Simulation summary

| Formula | Space group | System | Method | Volume [Å³ per atom] |
|---|---|---|---|---|
| Zr$_2$NbWC$_4$ | C2/m, No. 12 | [100] axis strained uniaxially by -2.4% | PBEsol | 11 |